Simulation summary

compound, space group, system, method, theoretical energy band gap [eV]
Cr3N, P6_322, -, HSE12s, 0.00
Br6LaRbSn, P312, "biaxially strained by +2% in the (11-20) plane, cell otherwise fixed", HSE06, 4.34